r2SCAN gives the aluminum-containing [1-10] symmetric tilt boundary Σ11(332) in bcc molybdenum (1.07 solute atoms per nm²) (remark: this method missed its lab check) a segregation energy from its most stable site in bulk Mo (negative if bound) (most stable site) of -0.19 eV.